RPBE on rescaled r2SCAN geometries run on Mo (molybdenum) in Im-3m, #229, self-supporting film (orientation (100), thickness 1.1 nm), 7 atomic layers, with 10.1 N atoms/nm² adsorbed in an ordered layer on the top face, 300 K, current along [011] (remark: not checked against measurements) finished: ballistic conductance per width G/W at -0.2 eV relative to the Fermi level = 11.0 G₀/nm, ballistic conductance per width G/W at -0.1 eV relative to the Fermi level = 10.9 G₀/nm, ballistic conductance per width G/W at +0.1 eV relative to the Fermi level = 12.1 G₀/nm, ballistic conductance per width G/W at +0.2 eV relative to the Fermi level = 11.6 G₀/nm
PBEsol + non-self-consistent spin-orbit coupling on rescaled r2SCAN geometries run on Ir (iridium) in Fm-3m, #225, self-supporting film (orientation (100), thickness 1.35 nm), 7 atomic layers, 300 K, current along [011] (remark: not checked against measurements) finished: ballistic conductance per width G/W at -0.2 eV relative to the Fermi level = 27.6 G₀/nm, ballistic conductance per width G/W at -0.1 eV relative to the Fermi level = 25.9 G₀/nm, ballistic conductance per width G/W at +0.1 eV relative to the Fermi level = 26.3 G₀/nm, ballistic conductance per width G/W at +0.2 eV relative to the Fermi level = 26.5 G₀/nm
r2SCAN run on Au (gold) in Fm-3m, #225, self-supporting film (orientation (110), thickness 3.06 nm), 21 atomic layers, 300 K, current along [001] (remark: not checked against measurements) finished: ballistic conductance per width G/W at -0.2 eV relative to the Fermi level = 28.3 G₀/nm, ballistic conductance per width G/W at -0.1 eV relative to the Fermi level = 29.0 G₀/nm, ballistic conductance per width G/W at +0.1 eV relative to the Fermi level = 29.9 G₀/nm, ballistic conductance per width G/W at +0.2 eV relative to the Fermi level = 29.7 G₀/nm
PBEsol + non-self-consistent spin-orbit coupling on rescaled r2SCAN geometries run on WSi2 (tungsten silicide) in I4/mmm, #139, self-supporting film (orientation (110), thickness 0.68 nm), 3 atomic layers, with 5.6 N atoms/nm² adsorbed in an ordered layer on the top face, 300 K, current along [1-1-1] (remark: not checked against measurements) finished: ballistic conductance per width G/W at -0.2 eV relative to the Fermi level = 5.97 G₀/nm, ballistic conductance per width G/W at -0.1 eV relative to the Fermi level = 5.65 G₀/nm, ballistic conductance per width G/W at +0.1 eV relative to the Fermi level = 5.45 G₀/nm, ballistic conductance per width G/W at +0.2 eV relative to the Fermi level = 4.59 G₀/nm
r2SCAN run on Ru (elemental ruthenium) in P63/mmc, #194, self-supporting film (orientation (0001), thickness 2.99 nm), 14 atomic layers, with 7.9 O atoms/nm² adsorbed in an ordered layer on the top face, 300 K, current along [1-100] (remark: not checked against measurements; a slightly lower magnetic state may exist) finished: ballistic conductance per width G/W at -0.2 eV relative to the Fermi level = 51.0 G₀/nm, ballistic conductance per width G/W at -0.1 eV relative to the Fermi level = 50.3 G₀/nm, ballistic conductance per width G/W at +0.1 eV relative to the Fermi level = 51.9 G₀/nm, ballistic conductance per width G/W at +0.2 eV relative to the Fermi level = 52.5 G₀/nm
r2SCAN run on NiAl (nickel monoaluminide) in Pm-3m, #221, self-supporting film (orientation (110), thickness 3.04 nm), 15 atomic layers, with 8.6 O atoms/nm² adsorbed in an ordered layer on the top face, 300 K, current along [1-10] (remark: not checked against measurements) finished: ballistic conductance per unit width = 23.9 G₀/nm, ballistic electrical conductance divided by cross-section area = 0.610 ×10¹⁵ S/m², ballistic conductance per unit area relative to bulk = 0.594, conductivity relative to bulk at the same constant relaxation time = 0.452, G_bal/G_bal,clean along the same crystal direction = 0.682
PBEsol + non-self-consistent spin-orbit coupling on rescaled r2SCAN geometries run on ZrN (zirconium(III) nitride) in Fm-3m, #225, self-supporting film (orientation (100), thickness 0.46 nm), 2 atomic layers, 300 K, current along [011] (remark: not checked against measurements) finished: ballistic conductance per width G/W at -0.2 eV relative to the Fermi level = 6.80 G₀/nm, ballistic conductance per width G/W at -0.1 eV relative to the Fermi level = 7.42 G₀/nm, ballistic conductance per width G/W at +0.1 eV relative to the Fermi level = 8.22 G₀/nm, ballistic conductance per width G/W at +0.2 eV relative to the Fermi level = 8.37 G₀/nm
r2SCAN run on MoSi2 in I4/mmm, free-standing 1.81 nm thick (110) film, 8 atomic layers, with 5.6 N atoms/nm² adsorbed in an ordered layer on the top face, 300 K, current along [1-10] (remark: not checked against measurements) finished: ballistic conductance per width G/W at -0.2 eV relative to the Fermi level = 3.39 G₀/nm, ballistic conductance per width G/W at -0.1 eV relative to the Fermi level = 3.55 G₀/nm, ballistic conductance per width G/W at +0.1 eV relative to the Fermi level = 5.84 G₀/nm, ballistic conductance per width G/W at +0.2 eV relative to the Fermi level = 5.85 G₀/nm
r2SCAN on rescaled PBEsol geometries run on Pt in Fm-3m, free-standing 3.05 nm thick (110) film, 22 atomic layers, 300 K, current along [1-10] (remark: not checked against measurements) finished: ballistic conductance per width G/W at -0.2 eV relative to the Fermi level = 70.8 G₀/nm, ballistic conductance per width G/W at -0.1 eV relative to the Fermi level = 75.2 G₀/nm, ballistic conductance per width G/W at +0.1 eV relative to the Fermi level = 63.6 G₀/nm, ballistic conductance per width G/W at +0.2 eV relative to the Fermi level = 53.8 G₀/nm
PBEsol on rescaled r2SCAN geometries run on W (wolfram) in Im-3m, #229, self-supporting film (orientation (110), thickness 0.22 nm), 1 atomic layer, 300 K, current along [001] (remark: not checked against measurements) finished: ballistic conductance per unit width = 9.84 G₀/nm, ballistic electrical conductance divided by cross-section area = 3.42 ×10¹⁵ S/m², ballistic conductance per unit area relative to bulk = 3.45, conductivity relative to bulk at the same constant relaxation time = 2.75
r2SCAN run on IrAl in Pm-3m, free-standing 1.06 nm thick (110) film, 5 atomic layers, with 7.9 F atoms/nm² adsorbed in an ordered layer on the top face, 300 K, current along [001] (remark: not checked against measurements) finished: ballistic conductance per unit width = 9.21 G₀/nm, ballistic electrical conductance divided by cross-section area = 0.674 ×10¹⁵ S/m², ballistic conductance per unit area relative to bulk = 2.09, conductivity relative to bulk at the same constant relaxation time = 1.98, G_bal/G_bal,clean along the same crystal direction = 0.852
r2SCAN run on TiSi2 (titanium disilicide) in Fddd, #70, self-supporting film (orientation (001), thickness 0.21 nm), with a the shortest axis and c the longest, 1 atomic layer, 300 K, current along [100] (remark: not checked against measurements; magnetic here, unlike the bulk, perhaps spuriously) finished: ballistic conductance per width G/W at -0.2 eV relative to the Fermi level = 2.87 G₀/nm, ballistic conductance per width G/W at -0.1 eV relative to the Fermi level = 2.96 G₀/nm, ballistic conductance per width G/W at +0.1 eV relative to the Fermi level = 3.13 G₀/nm, ballistic conductance per width G/W at +0.2 eV relative to the Fermi level = 3.55 G₀/nm
r2SCAN run on RuAl in Pm-3m, free-standing 0.43 nm thick (111) film, 5 atomic layers, both faces Al-terminated, 300 K, current along [10-1] (remark: not checked against measurements; magnetic here, unlike the bulk, perhaps spuriously; functionals differ widely on its moments) finished: ballistic conductance per width G/W at -0.2 eV relative to the Fermi level = 4.76 G₀/nm, ballistic conductance per width G/W at -0.1 eV relative to the Fermi level = 4.81 G₀/nm, ballistic conductance per width G/W at +0.1 eV relative to the Fermi level = 4.89 G₀/nm, ballistic conductance per width G/W at +0.2 eV relative to the Fermi level = 4.40 G₀/nm
PBEsol + non-self-consistent spin-orbit coupling on rescaled r2SCAN geometries run on RhAl (rhodium aluminide) in Pm-3m, #221, self-supporting film (orientation (111), thickness 1.12 nm), 13 atomic layers, both faces Al-terminated, 300 K, current along [10-1] (remark: not checked against measurements) finished: ballistic conductance per unit width = 8.25 G₀/nm, ballistic electrical conductance divided by cross-section area = 0.573 ×10¹⁵ S/m², ballistic conductance per unit area relative to bulk = 1.36, conductivity relative to bulk at the same constant relaxation time = 0.923
PBEsol on rescaled r2SCAN geometries run on Al in Fm-3m, free-standing 2.96 nm thick (110) film, 21 atomic layers, 300 K, current along [1-10] (remark: not checked against measurements) finished: ballistic conductance per width G/W at -0.2 eV relative to the Fermi level = 47.4 G₀/nm, ballistic conductance per width G/W at -0.1 eV relative to the Fermi level = 49.0 G₀/nm, ballistic conductance per width G/W at +0.1 eV relative to the Fermi level = 49.5 G₀/nm, ballistic conductance per width G/W at +0.2 eV relative to the Fermi level = 50.7 G₀/nm
RPBE on rescaled r2SCAN geometries run on NiSi2 (nickel disilicide) in Fm-3m, #225, self-supporting film (orientation (100), thickness 0.72 nm), 5 atomic layers, both faces Si-terminated, 300 K, current along [011] (remark: not checked against measurements) finished: ballistic conductance per unit width = 9.19 G₀/nm, ballistic electrical conductance divided by cross-section area = 0.975 ×10¹⁵ S/m², ballistic conductance per unit area relative to bulk = 1.64, conductivity relative to bulk at the same constant relaxation time = 1.99
RPBE on rescaled r2SCAN geometries run on Rh (elemental rhodium) in Fm-3m, #225, self-supporting film (orientation (111), thickness 1.76 nm), 8 atomic layers, with 8 F atoms/nm² adsorbed in an ordered layer on the top face, 300 K, current along [1-21] (remark: not checked against measurements) finished: ballistic conductance per unit width = 36.3 G₀/nm, ballistic electrical conductance divided by cross-section area = 1.58 ×10¹⁵ S/m², ballistic conductance per unit area relative to bulk = 0.701, conductivity relative to bulk at the same constant relaxation time = 0.507
PBEsol + non-self-consistent spin-orbit coupling on rescaled r2SCAN geometries run on Mo3Si (trimolybdenum silicide) in Pm-3n, #223, self-supporting film (orientation (110), thickness 0.43 nm), 5 atomic layers, both faces Si-terminated, 300 K, current along [001] (remark: not checked against measurements) finished: ballistic conductance per width G/W at -0.2 eV relative to the Fermi level = 3.81 G₀/nm, ballistic conductance per width G/W at -0.1 eV relative to the Fermi level = 3.11 G₀/nm, ballistic conductance per width G/W at +0.1 eV relative to the Fermi level = 2.30 G₀/nm, ballistic conductance per width G/W at +0.2 eV relative to the Fermi level = 2.07 G₀/nm
PBEsol run on Co in P63/mmc, free-standing 1.39 nm thick (0001) film, 7 atomic layers, 300 K, current along [1-100] (remark: not checked against measurements) finished: ballistic conductance per width G/W at -0.2 eV relative to the Fermi level = 20.6 G₀/nm, ballistic conductance per width G/W at -0.1 eV relative to the Fermi level = 20.8 G₀/nm, ballistic conductance per width G/W at +0.1 eV relative to the Fermi level = 20.0 G₀/nm, ballistic conductance per width G/W at +0.2 eV relative to the Fermi level = 21.6 G₀/nm
PBEsol + non-self-consistent spin-orbit coupling on rescaled r2SCAN geometries run on TaN (tantalum(III) nitride) in P-6m2, #187, self-supporting film (orientation (0001), thickness 0.72 nm), 5 atomic layers, both faces Ta-terminated, with 6.7 N atoms/nm² adsorbed in an ordered layer on the top face, 300 K, current along [1-100] (remark: not checked against measurements) finished: ballistic conductance per width G/W at -0.2 eV relative to the Fermi level = 7.62 G₀/nm, ballistic conductance per width G/W at -0.1 eV relative to the Fermi level = 7.24 G₀/nm, ballistic conductance per width G/W at +0.1 eV relative to the Fermi level = 6.27 G₀/nm, ballistic conductance per width G/W at +0.2 eV relative to the Fermi level = 6.10 G₀/nm
RPBE on rescaled r2SCAN geometries run on Cu (copper) in Fm-3m, #225, self-supporting film (orientation (110), thickness 0.76 nm), 6 atomic layers, with 5.5 H atoms/nm² adsorbed in an ordered layer on the top face, 300 K, current along [1-10] (remark: not checked against measurements) finished: ballistic conductance per unit width = 7.28 G₀/nm, ballistic electrical conductance divided by cross-section area = 0.723 ×10¹⁵ S/m², ballistic conductance per unit area relative to bulk = 0.647, conductivity relative to bulk at the same constant relaxation time = 0.515, G_bal/G_bal,clean along the same crystal direction = 0.584
PBEsol on rescaled r2SCAN geometries run on NiSi (nickel monosilicide) in Pnma, #62, self-supporting film (orientation (010), thickness 3 nm), 18 atomic layers, 300 K, current along [001] (remark: not checked against measurements) finished: ballistic conductance per width G/W at -0.2 eV relative to the Fermi level = 16.1 G₀/nm, ballistic conductance per width G/W at -0.1 eV relative to the Fermi level = 15.7 G₀/nm, ballistic conductance per width G/W at +0.1 eV relative to the Fermi level = 16.9 G₀/nm, ballistic conductance per width G/W at +0.2 eV relative to the Fermi level = 17.5 G₀/nm
PBEsol + non-self-consistent spin-orbit coupling on rescaled r2SCAN geometries run on IrSi (iridium monosilicide) in Pnma, #62, self-supporting film (orientation (101), thickness 0.42 nm), 6 atomic layers, both faces Ir-terminated and cut 0.21 Å above the next Si layer, 300 K, current along [010] (remark: not checked against measurements; partly reconstructed from the ideal cut) finished: ballistic conductance per width G/W at -0.2 eV relative to the Fermi level = 3.38 G₀/nm, ballistic conductance per width G/W at -0.1 eV relative to the Fermi level = 3.09 G₀/nm, ballistic conductance per width G/W at +0.1 eV relative to the Fermi level = 2.49 G₀/nm, ballistic conductance per width G/W at +0.2 eV relative to the Fermi level = 2.29 G₀/nm
RPBE on rescaled r2SCAN geometries run on TiN (titanium(III) nitride) in Fm-3m, #225, self-supporting film (orientation (100), thickness 0.64 nm), 3 atomic layers, with 5.6 Cl atoms/nm² adsorbed in an ordered layer on the top face, 300 K, current along [011] (remark: not checked against measurements) finished: ballistic conductance per width G/W at -0.2 eV relative to the Fermi level = 7.03 G₀/nm, ballistic conductance per width G/W at -0.1 eV relative to the Fermi level = 7.09 G₀/nm, ballistic conductance per width G/W at +0.1 eV relative to the Fermi level = 7.58 G₀/nm, ballistic conductance per width G/W at +0.2 eV relative to the Fermi level = 8.86 G₀/nm
RPBE on rescaled r2SCAN geometries run on CoSi2 in Fm-3m, free-standing 3.07 nm thick (111) film, 30 atomic layers, both faces Si-terminated and cut 0.77 Å above the next Co layer, with 8.2 O atoms/nm² adsorbed in an ordered layer on the top face, 300 K, current along [1-21] (remark: not checked against measurements) finished: ballistic conductance per width G/W at -0.2 eV relative to the Fermi level = 30.4 G₀/nm, ballistic conductance per width G/W at -0.1 eV relative to the Fermi level = 28.9 G₀/nm, ballistic conductance per width G/W at +0.1 eV relative to the Fermi level = 25.8 G₀/nm, ballistic conductance per width G/W at +0.2 eV relative to the Fermi level = 24.1 G₀/nm
r2SCAN run on CoSi (cobalt monosilicide) in P213, #198, self-supporting film (orientation (111), thickness 0.51 nm), 8 atomic layers, unlike faces with the top one Co-terminated and cut 0.71 Å above the next Si layer, 300 K, current along [10-1] (remark: not checked against measurements; a lower magnetic state may have been missed; magnetic here, unlike the bulk, perhaps spuriously; functionals differ widely on its moments) finished: ballistic conductance per width G/W at -0.2 eV relative to the Fermi level = 0.958 G₀/nm, ballistic conductance per width G/W at -0.1 eV relative to the Fermi level = 1.43 G₀/nm, ballistic conductance per width G/W at +0.1 eV relative to the Fermi level = 1.32 G₀/nm, ballistic conductance per width G/W at +0.2 eV relative to the Fermi level = 1.55 G₀/nm
r2SCAN run on MoP (molybdenum monophosphide) in P-6m2, #187, self-supporting film (orientation (0001), thickness 0.8 nm), 5 atomic layers, both faces Mo-terminated, 300 K, current along [1-100] (remark: not checked against measurements; magnetic here, unlike the bulk, perhaps spuriously; functionals differ widely on its moments) finished: ballistic conductance per unit width = 7.29 G₀/nm, ballistic electrical conductance divided by cross-section area = 0.710 ×10¹⁵ S/m², ballistic conductance per unit area relative to bulk = 1.20, conductivity relative to bulk at the same constant relaxation time = 0.734, majority-spin ballistic conductance fraction G_maj/(G_maj + G_min) = 43 %
r2SCAN run on CuAl2 (copper dialuminide) in I4/mcm, #140, self-supporting film (orientation (110), thickness 0.99 nm), 9 atomic layers, both faces Al-terminated and cut 1.35 Å above the next Al layer, with 4.9 O atoms/nm² adsorbed in an ordered layer on the top face, 300 K, current along [001] (remark: not checked against measurements) finished: ballistic conductance per width G/W at -0.2 eV relative to the Fermi level = 7.11 G₀/nm, ballistic conductance per width G/W at -0.1 eV relative to the Fermi level = 7.58 G₀/nm, ballistic conductance per width G/W at +0.1 eV relative to the Fermi level = 7.22 G₀/nm, ballistic conductance per width G/W at +0.2 eV relative to the Fermi level = 6.48 G₀/nm
PBEsol on rescaled r2SCAN geometries run on TiSi (titanium monosilicide) in Pnma, #62, self-supporting film (orientation (001), thickness 0.75 nm), 12 atomic layers, both faces Si/Ti-terminated and cut 1.13 Å above the next Si/Ti layer, 300 K, current along [010] (remark: not checked against measurements) finished: ballistic conductance per unit width = 3.49 G₀/nm, ballistic electrical conductance divided by cross-section area = 0.363 ×10¹⁵ S/m², ballistic conductance per unit area relative to bulk = 1.38, conductivity relative to bulk at the same constant relaxation time = 0.831
PBEsol on rescaled r2SCAN geometries run on Ta (elemental tantalum) in Im-3m, #229, self-supporting film (orientation (110), thickness 2.34 nm), 10 atomic layers, 300 K, current along [1-1-1] (remark: not checked against measurements) finished: ballistic conductance per width G/W at -0.2 eV relative to the Fermi level = 47.0 G₀/nm, ballistic conductance per width G/W at -0.1 eV relative to the Fermi level = 45.6 G₀/nm, ballistic conductance per width G/W at +0.1 eV relative to the Fermi level = 40.2 G₀/nm, ballistic conductance per width G/W at +0.2 eV relative to the Fermi level = 38.7 G₀/nm
RPBE on rescaled r2SCAN geometries run on PtSi (platinum monosilicide) in Pnma, #62, self-supporting film (orientation (010), thickness 0.72 nm), 4 atomic layers, 300 K, current along [100] (remark: not checked against measurements) finished: ballistic conductance per width G/W at -0.2 eV relative to the Fermi level = 4.52 G₀/nm, ballistic conductance per width G/W at -0.1 eV relative to the Fermi level = 4.79 G₀/nm, ballistic conductance per width G/W at +0.1 eV relative to the Fermi level = 4.31 G₀/nm, ballistic conductance per width G/W at +0.2 eV relative to the Fermi level = 3.94 G₀/nm
RPBE on rescaled r2SCAN geometries run on Al3Sc (scandium trialuminide) in Pm-3m, #221, self-supporting film (orientation (111), thickness 3.07 nm), 13 atomic layers, with 3.5 H atoms/nm² adsorbed in an ordered layer on the top face, 300 K, current along [10-1] (remark: not checked against measurements) finished: ballistic conductance per width G/W at -0.2 eV relative to the Fermi level = 15.8 G₀/nm, ballistic conductance per width G/W at -0.1 eV relative to the Fermi level = 14.3 G₀/nm, ballistic conductance per width G/W at +0.1 eV relative to the Fermi level = 15.3 G₀/nm, ballistic conductance per width G/W at +0.2 eV relative to the Fermi level = 14.7 G₀/nm